tetragonal RhFeScSi2 (I-4m2, #119) by r2SCAN → plasma energy ħω_p 3.14 eV, Fermi velocity v$_F$ (rms) 3.70 ×10⁵ m/s, ρ·λ 19.5 ×10⁻¹⁶ Ω m², min. plasma freq. 2.89 eV, ħω_p (max) 3.58 eV, ρλ along the most favorable axis 15.5 ×10⁻¹⁶ Ω m²